First-principles data

Task: estimate the transition-state theory on r2SCAN+rVV10 result for the reaction MoCl5 → MoCl4* + Cl* at a full inhibitor layer of trichloro(propyl)silane (bound by Si(nPr)Cl3 + H* → SiC3H7Cl2* + HCl; 2.7 per nm²), less one molecule per cell, on a-Al2O3 with a surface OH coverage of 7.2 per nm² (1.11 nm² periodic slab, gas held at 10 Pa) (remark: not checked against measurements; one patch of a glass that a learned potential made; the slab has a lower form; with estimated vibrations).
Answer: log₁₀ of the Arrhenius prefactor for the surface reaction starting from the adsorbed state, in s⁻¹, at 400 °C 12.1 and log10 of the forward rate constant from the adsorbed state (s⁻¹) at 400 °C 2.1

Q: What does HSE give for Cl_i in cuprite (Cu2O) (remark: a lower state may be missing; spin-orbit coupling matters here, and is left out; may be too deep; this method missed its lab check)?
A: The (0/-1) level relative to the valence band maximum is 0.95 eV and the (0/-1) level's depth below the conduction band minimum is 1.08 eV.

Q: What does ωB97M-V/C-PCM//B3LYP-D4 give for the aqueous cleavage of the Si-H bond of Si(OSiH3)3-H (a cluster model of silicon's native oxide) by HO2⁻ (keeping its O-O bond) (3 additional explicit H₂O, etchant at 1 mol L⁻¹, associative reaction path) (remark: this method missed its lab check; the change with temperature is unreliable)?
A: The log10 of the reaction rate per bond in 1/s from the Eyring equation at 80 °C with 1 M etchant is 4.6.

Task: estimate the ωB97M-V//ωB97X-D3(BJ) result for the gas-phase dissociative electron attachment e⁻ + GeMe2(OMe)2 → GeMe(OMe)2⁻ + CH3 (remark: not checked against measurements).
Answer: 0 K thermochemical limit for the reaction 1.41 eV

Task: estimate the scalar-relativistic LDA result for an isolated neutral N–Rh atom pair (lowest-lying state found, central collision (b = 0), energy in the centre-of-mass frame) (remark: not checked against measurements).
Answer: turning-point distance for a collision energy of 1000 eV 0.4258 Å and turning-point distance for a collision energy of 3000 eV 0.2769 Å

Q: What does r2SCAN on r2SCAN+rVV10 geometries give for an F atom (bonded to C; one of 3 alike) of intact adsorbed CF3COOH on clean (110) surface of molybdenum (θ = 0.89 nm⁻²)?
A: The ground-state partial charge on F from Bader analysis is -0.67 e, the Bader charge of F with the core hole (hole charge included) is 0.05 e, the Bader electrons gained by the adsorbate upon core-hole creation (overestimates the charge transfer) is 0.37 and the initial-state ΔBE(F 1s) range across like atoms (max − min) is 0.13 eV.

Task: estimate the harmonic transition-state theory on rev-vdW-DF2 result for CH3CO* dissociation to CH3C* + O* at the (0001) surface of ruthenium (remark: this method missed its lab check on barriers).
Answer: base-10 logarithm of the forward reaction rate constant in s⁻¹ at 200 °C 4.0, base-10 logarithm of the forward reaction rate constant in s⁻¹ at 300 °C 5.4, base-10 logarithm of the forward reaction rate constant in s⁻¹ at 400 °C 6.4 and log10 of the backward rate constant in site⁻¹ s⁻¹ at 300 °C and unit coverages -5.0

Task: estimate the ωB97M-V//ωB97X-D3(BJ) result for the process PbBr3(g) + e⁻ → PbBr2(g) + Br⁺(g) + 2e⁻ (remark: not checked against measurements).
Answer: 0 K thermochemical limit for the reaction 12.48 eV

Task: estimate the r2SCAN+rVV10 result for one Ga atom on free-standing graphene with a trivacancy (remark: not checked against measurements; the path didn't fully converge; a trap on the path costs more to leave; leaving the opening costs more).
Answer: penetration barrier through the sheet from the landing site 0.14 eV

Q: What does r2SCAN + a Boltzmann size-effect model give for Ti3AlC2 [P63/mmc] (J ⟂ [-12-10] within the (10-10) surface plane, single crystal, Fuchs-Sondheimer-type diffuse surfaces with p = 0) (remark: not checked against measurements; its bulk resistivity comes from a calculation that missed its lab check)?
A: The electrical resistivity as a 5 nm thin film at 295 K is 146 uOhm cm, the electrical resistivity as a 10 nm thin film at 295 K is 107 uOhm cm and the electrical resistivity as a 20 nm thin film at 295 K is 86.2 uOhm cm.

Task: estimate the GGA-PBEsol result for Pb at the Σ9 symmetric tilt grain boundary with [1-10] tilt axis and (221) habit plane in fcc Au (1 solute atom per 0.77 nm²) (remark: only its sign in r2SCAN was checked against measurements).
Answer: Rice-Wang change in cleavage work per impurity atom (negative when embrittling), impurity left in place on cleavage -0.64 eV

Q: What does ωB97M-V//ωB97X-D3(BJ) give for the gas-phase abstraction CuI + H → Cu + HI (remark: this method missed its lab check on activation energies; the saddle lies below the separated products)?
A: The Δ‡H at 298 K (doublet PES, referenced to separated reactants) is -38.6 kJ/mol.

Q: What does ωB97M-V//ωB97X-D3(BJ) give for the gas-phase electron-impact dissociative ionization In(OH)3 + e⁻ → OH⁺ + In(OH)2 + 2e⁻ (remark: not checked against measurements)?
A: The 0 K thermochemical limit for the reaction is 16.50 eV.

Task: estimate the ωB97X-D3(BJ) result for gaseous SiHMe3⁺ (doublet, cation of: trimethylsilane).
Answer: Hirshfeld charge q(Si) 0.54 e, Hirshfeld (stockholder) charge of the terminal H directly attached to the central Si -0.03 e, min. Hirshfeld charge per Me ligand 0.07 e, most positive sum of stockholder (Hirshfeld) atomic charges over one methyl ligand 0.35 e, Hirshfeld Nα − Nβ for the Si atom 0.19 and integrated spin density on the monoatomic H ligand of the central Si (Hirshfeld partitioning) 0.02

Q: What does LDA on r2SCAN+rVV10 geometries give for an La_Hf–V_O pair at the 180° domain wall lying in the (010) plane of the polar o-phase (Pca2₁) of HfO2 (with the tetragonal pattern reversed and the polar layers in register, which is locally Pbca, charge +1, defect at (0, 0, 0) and (0.25, -0.25, -0.25) of the non-polar parent's cell, 3-fold O site, one defect per 53 Å² of wall, wall moving with oxygen staying in its cation tetrahedron) (remark: not checked against measurements)?
A: The activation energy for motion of an equal area of pristine domain wall is 1.975 eV.

Task: estimate the LC-ωPBE-D3(BJ)/SMD//B3LYP-D4 with no outer waters result for the aqueous conversion of [CeF5(H2O)2]⁻ (pentagonal bipyramidal, singlet) to [CeF5(H2O)]⁻ (octahedral, singlet) (balanced by liquid water) (remark: not checked against measurements).
Answer: standard Gibbs free energy change at 25 °C -17.8 kJ/mol

Q: What does HSE06 on r2SCAN geometries give for an O atom (bonded to 2 In and 2 Zn; to 2 In and 1 Zn without the defect; 3.69 Å from the defect) at interstitial H (charge +1; as a hydroxyl; nearest metals In at 2.6 Å, In at 2.6 Å, In at 2.7 Å, Ga at 2.8 Å and Ga at 2.8 Å) in amorphous InGaZnO4 of low density (5.53 g/cm³) (remark: such values missed their lab check; a learned potential made the glass; includes a lasting rearrangement of the glass)?
A: The ¹⁷O quadrupole coupling constant (C_Q) is -3.81 MHz.

Q: What does LDA on r2SCAN+rVV10 geometries give for a vacuum-separated ZrO2 (001) slab containing 8 cation planes and constructed from the non-centrosymmetric orthorhombic structure (space group Pca2_1) (c as the polar axis, each termination takes up 2 H2O per cell of area 27 Å², terminations named for their as-cleaved polarity) (remark: not checked against measurements; the film left that phase as it relaxed, and what it became depends on the search; sensitive to the arrangement of H)?
A: The vacuum level difference between the polar faces (positive minus negative) is -0.69 eV.

Q: What does ωB97M-V//ωB97X-D3(BJ) give for the gas-phase dissociation dmamp⁺ (rearranged) → (CH3)2NCH2C(O)CH3⁺ + CH3 (parent molecule: 1-dimethylamino-2-methyl-2-propoxyl radical) (remark: not checked against measurements)?
A: The ΔE_diss(0 K) is 3.16 eV.

Task: estimate the HSE06 on r2SCAN geometries result for an O atom (bonded to 4 In; 2.87 Å from the defect) at an O vacancy holding one H (charge +1; as H on metal; the missing O was bonded to 4 In; nearest metals In at 2.1 Å, In at 2.1 Å, In at 2.4 Å, In at 2.5 Å and In at 3.6 Å) in amorphous In-Zn oxide (In:Zn = 1:1) (remark: such values missed their lab check; a learned potential made the glass).
Answer: ¹⁷O quadrupole coupling constant (C_Q) 3.55 MHz

Task: estimate the DD-PBE0 on HSE06 geometries result for C_O in polar orthorhombic HfO2 [Pca21] (charge +1, spin 1/2, on the O site with 4 Hf at a mean 2.18 Å, about C1 symmetry, nucleus: Hf with 6 O at 2.02 to 2.35 Å and 1 C at 2.51 Å, 2.51 Å from the atom with the most spin) (remark: the electron may be partly the host's own; the isotropic part lacks core polarization).
Answer: A_iso(¹⁷⁷Hf) 28.4 MHz and dipolar ¹⁷⁷Hf hyperfine coupling constant T (A∥ = a_iso + 2T) 6.96 MHz

Q: What does ωB97M-V//ωB97X-D3(BJ) give for the gas-phase reaction HfCl4 + Si(OH)(OSiH3)3 → Hf(OSi(OSiH3)3)Cl3 + HCl (second reactant: a molecular model of a lone silanol; surface modeled: silica) (remark: another of the model's groups binds in the highest saddle, which may lie too low)?
A: The Eckart-barrier tunneling enhancement factor at the highest saddle point at 100 °C is 1, the Eckart-barrier tunneling enhancement factor at the highest saddle point at 200 °C is 1, the Eckart-barrier tunneling enhancement factor at the highest saddle point at 300 °C is 1 and the Eckart-barrier tunneling enhancement factor at the highest saddle point at 400 °C is 1.

Task: estimate the LAK + Boltzmann transport with a constant relaxation time result for CaCu5-type LaCu5 [P6/mmm] (r2SCAN structure) (remark: the same calculation in r2SCAN missed its lab check on Hall coefficients for a constant mean free path; a component's sign depends on the scattering that is assumed; so anisotropic that a polycrystal's value can lie far from the mean).
Answer: ordinary low-field Hall coefficient RH for B ∥ a at 295 K (negative for electrons) 0.459 ×10⁻¹⁰ m³/C, low-field ordinary Hall coefficient RH at 295 K for B ∥ c -10.1 ×10⁻¹⁰ m³/C and ordinary Hall effect (OHE) coefficient averaged over orientations at 295 K (weak field, negative for electrons) -3.05 ×10⁻¹⁰ m³/C

Q: What does r2SCAN+rVV10 give for Cl-covered Pd(110) at a coverage of 14.0 Cl atoms/nm², starting from the clean surface (lateral cell area of 0.86 nm²) (remark: a rebuilt layer, which a real surface needn't reach; its electronic state is in doubt; r2SCAN+rVV10's magnetism here may be an artefact)?
A: The Bader charge before modification (mean), lifted surface Pd bonded to 4 added Cl is -0.02 e and the post-modification mean Bader charge, lifted surface Pd bonded to 4 added Cl is 0.70 e.